bare, unpassivated (110) RuAl, surface Ru atom (bonded to 6 Al and 4 Ru, and to 2 Cl of the adsorbate; 0.2 Å above the adsorbate-free surface's top heavy atom) beside reacted SnCl4 (split into Cl2Sn (on Ru) and 2 × Cl (on Al and Ru)), surface coverage 1.00 nm⁻²
functional: PBEsol ΔSCF on r²SCAN+rVV10 geometries
remark: its lab check passed, but had no case like this; other products may be lower
Ru 3d5/2 core-level shift with respect to the substrate line: 0.20 eV